DFT-PBEsol run on trigonal Al₃As₂Sb (#156), ε_[1-100] = -1.5%, uniaxial finished: cell volume per atom = 24.8 Å³/atom